First-principles data

the gas-phase ion-pair formation e⁻ + IrFCl3 → IrCl3⁺ + F⁻ + e⁻ was studied in PBE0-D3(BJ)//ωB97X-D3(BJ) (remark: not checked against measurements; a ground state's spin is unsure), where its thermochemical threshold energy at 0 K equals 9.33 eV. Within B2GP-PLYP-D3(BJ)//ωB97X-D3(BJ), the gas-phase dissociative ionization e⁻ + BuPO3H2 → CH3CHCH2CH2P(O)(OH)2⁺ (rearranged) + H + 2 e⁻ (parent molecule: butylphosphonic acid) (remark: not checked against measurements) is found to have a thermochemical threshold energy at 0 K of 9.72 eV. Within B2GP-PLYP-D3(BJ)//ωB97X-D3(BJ), the gas-phase ion-pair dissociation e⁻ + WOF₂ → WOF⁺ + F⁻ + e⁻ (remark: not checked against measurements) is found to have a thermochemical threshold energy at 0 K of 11.53 eV. the gas-phase electron-impact dissociative ionization e + Fe(CO)₃(N₂) → Fe(CO)₂(N₂)⁺ + CO + 2e was studied in PBE0-D3(BJ)//ωB97X-D3(BJ) (remark: not checked against measurements), where its thermochemical threshold energy at 0 K equals 8.12 eV. the gas-phase ion-pair dissociation e⁻ + CoHF₂ → CoF₂⁺ + H⁻ + e⁻ was studied in PBE0-D3(BJ)//ωB97X-D3(BJ) (remark: not checked against measurements), where its thermochemical threshold energy at 0 K equals 11.61 eV. Within B2GP-PLYP-D3(BJ)//ωB97X-D3(BJ), the gas-phase dissociative electron attachment e⁻ + Ti(OEt)4 → Ti(OEt)3⁻ + OEt (remark: not checked against measurements; a structure keeps a stray imaginary mode) is found to have a thermochemical threshold energy at 0 K of 4.18 eV. Within r2SCAN-D4//ωB97X-D3(BJ), the gas-phase dissociative ionization e⁻ + PhNHMe → C6H6N (SMILES [NH]c1ccccc1) + CH3⁺ + 2 e⁻ (parent molecule: N-methylaniline) is found to have a thermochemical threshold energy at 0 K of 12.92 eV. Within ωB97M-V//ωB97X-D3(BJ), the gas-phase dissociative electron attachment e⁻ + TaMe5 → TaMe4⁻ + CH3 (remark: not checked against measurements) is found to have a thermochemical threshold energy at 0 K of 2.17 eV. the gas-phase dissociative electron attachment e⁻ + GaH2 → GaH⁻ + H was studied in CCSD(T)//ωB97X-D3(BJ) (remark: not checked against measurements), where its thermochemical threshold energy at 0 K equals 1.52 eV. the gas-phase dissociative electron attachment e⁻ + IrCp(CO)(OH2) → IrCp(OH2)⁻ (as loosely held pieces) + CO was studied in B2GP-PLYP-D3(BJ)//ωB97X-D3(BJ) (remark: not checked against measurements), where its thermochemical threshold energy at 0 K equals 2.48 eV. Within B2GP-PLYP-D3(BJ)//ωB97X-D3(BJ), dissociative electron ionisation of an isolated CN molecule into N⁺, neutral C and 2 outgoing electrons (parent molecule: cyano radical) (remark: not checked against measurements) is found to have a thermochemical threshold energy at 0 K of 21.95 eV. the gas-phase dissociative electron attachment e⁻ + LaBr → La⁻ + Br was studied in r2SCAN-D4//ωB97X-D3(BJ) (remark: not checked against measurements; includes a large, rough spin-orbit shift; a ground state's spin is unsure; an atom's spin-orbit lowering may be too small), where its thermochemical threshold energy at 0 K equals 4.08 eV. dissociative electron attachment to gas-phase NO yielding O⁻ and N was studied in CCSD(T)//ωB97X-D3(BJ) (remark: not checked against measurements), where its thermochemical threshold energy at 0 K equals 4.96 eV. the gas-phase dissociative electron attachment e⁻ + SiMe3(iBu) → SiMe2(iBu) + CH3⁻ was studied in ωB97M-V//ωB97X-D3(BJ) (remark: not checked against measurements), where its thermochemical threshold energy at 0 K equals 3.95 eV. the gas-phase dissociative ionization e⁻ + SnH2Me2 → SnH2Me + CH3⁺ + 2 e⁻ was studied in CCSD(T)//ωB97X-D3(BJ) (remark: not checked against measurements), where its thermochemical threshold energy at 0 K equals 12.77 eV. Within ωB97M-V//ωB97X-D3(BJ), the gas-phase dissociative electron attachment e⁻ + GaMe2(nBu) → GaMe2⁻ + nBu (remark: not checked against measurements) is found to have a thermochemical threshold energy at 0 K of 2.09 eV. Within B2GP-PLYP-D3(BJ)//ωB97X-D3(BJ), the gas-phase dissociative ionization e⁻ + GaMePh → GaMe + Ph⁺ + 2 e⁻ (remark: not checked against measurements) is found to have a thermochemical threshold energy at 0 K of 10.13 eV. Within PBE0-D3(BJ)//ωB97X-D3(BJ), the gas-phase ion-pair formation e⁻ + CuCl2 → CuCl⁺ + Cl⁻ + e⁻ (remark: not checked against measurements) is found to have a thermochemical threshold energy at 0 K of 9.18 eV. Within ωB97M-V//ωB97X-D3(BJ), the gas-phase dissociative ionization e⁻ + RuCpH(CO) → RuH(CO)⁺ + Cp + 2 e⁻ (remark: not checked against measurements) is found to have a thermochemical threshold energy at 0 K of 11.63 eV. the gas-phase dissociative electron attachment e⁻ + PhOMe → C7H7O (SMILES [CH2]Oc1ccccc1) + H⁻ (parent molecule: anisole) was studied in ωB97M-V//ωB97X-D3(BJ) (remark: not checked against measurements), where its thermochemical threshold energy at 0 K equals 3.36 eV. the gas-phase dissociative electron attachment e⁻ + MgF2 → MgF⁻ + F was studied in B2GP-PLYP-D3(BJ)//ωB97X-D3(BJ) (remark: not checked against measurements), where its thermochemical threshold energy at 0 K equals 4.65 eV. the gas-phase dissociative electron attachment e⁻ + ZrH2Cl → ZrHCl + H⁻ was studied in ωB97M-V//ωB97X-D3(BJ) (remark: not checked against measurements; a structure keeps a stray imaginary mode), where its thermochemical threshold energy at 0 K equals 2.38 eV. the gas-phase dissociative electron attachment e⁻ + BMe2(SiCl3) → BMe2⁻ + SiCl3 was studied in ωB97M-V//ωB97X-D3(BJ) (remark: not checked against measurements), where its thermochemical threshold energy at 0 K equals 3.85 eV. the reaction NbOCl₃(g) + e⁻ → NbOCl₂⁻(g) + Cl(g) was studied in PBE0-D3(BJ)//ωB97X-D3(BJ) (remark: not checked against measurements; a ground state's spin is unsure), where its thermochemical threshold energy at 0 K equals 2.35 eV. Within r2SCAN-D4//ωB97X-D3(BJ), the gas-phase dissociative electron attachment e⁻ + TaCl4(NEtMe) → TaCl4 + NEtMe⁻ (remark: not checked against measurements) is found to have a thermochemical threshold energy at 0 K of 2.65 eV. Within CCSD(T)//ωB97X-D3(BJ), the gas-phase dissociative ionization e⁻ + SnH3(NMe2) → SnH2(NMe2) + H⁺ + 2 e⁻ (remark: not checked against measurements) is found to have a thermochemical threshold energy at 0 K of 16.62 eV. Within ωB97M-V//ωB97X-D3(BJ), the gas-phase dissociative ionization e⁻ + HfCl(OEt) → Hf(OEt) + Cl⁺ + 2 e⁻ (remark: not checked against measurements; the spin-orbit correction may lower a closed shell slightly too much) is found to have a thermochemical threshold energy at 0 K of 18.24 eV. Within CCSD(T)//ωB97X-D3(BJ), the gas-phase dissociative ionization e⁻ + GeMe3F → GeMe3⁺ + F + 2 e⁻ (remark: not checked against measurements) is found to have a thermochemical threshold energy at 0 K of 12.16 eV. the gas-phase ion-pair dissociation e⁻ + PtOCl → PtCl⁺ + O⁻ + e⁻ was studied in r2SCAN-D4//ωB97X-D3(BJ) (remark: not checked against measurements; a ground state's spin is unsure), where its thermochemical threshold energy at 0 K equals 12.61 eV. the gas-phase dissociative electron attachment e⁻ + Ir(acac)(chd) → Ir(chd) + acac⁻ (acac: acetylacetonato, chd: 1,3-cyclohexadiene) was studied in B2GP-PLYP-D3(BJ)//ωB97X-D3(BJ) (remark: not checked against measurements), where its thermochemical threshold energy at 0 K equals 2.59 eV. Within CCSD(T)//ωB97X-D3(BJ), the gas-phase ion-pair formation e⁻ + SeHI → SeI⁺ + H⁻ + e⁻ (remark: not checked against measurements) is found to have a thermochemical threshold energy at 0 K of 10.99 eV. Within B2GP-PLYP-D3(BJ)//ωB97X-D3(BJ), the TeCl₂ + Cl⁺ + 2e⁻ channel in the electron ionization of gas-phase TeCl₃ (remark: not checked against measurements) is found to have a thermochemical threshold energy at 0 K of 14.46 eV.